DFT results

Experimentally, BeS (cubic, F-43m) has a density of 2.36 g/cm³ (298 K). Experimentally, BeS (zincblende, F-43m) has a cohesive energy of 4.354 eV per atom. DFT-r2SCAN predicts that wurtzite beryllium sulfide [#186] has a ρ of 2.36 g/cm3 and an E$_{coh}$ per atom of 4.59 eV atom⁻¹.
DFT-PBEsol gives tetragonal YSnF [#129] a ρ of 5.87 g/cm3 and a N(E$_{F}$) of 0.70 per eV per atom.
DFT-r2SCAN predicts that trigonal Li$_{2}$TiP$_{2}$ [#164] has a ρ of 2.65 g/cm3, a ΔE vs. competing phases of 69 meV/atom, an E$_{coh}$ per atom of 3.82 eV atom⁻¹ and a N(E$_{F}$) of 0.15 per eV per atom.
DFT-PBEsol predicts that CaNi2Al3 [P6/mmm] has a ρ of 4.14 g/cm3 and a N(E$_{F}$) of 0.67 per eV per atom.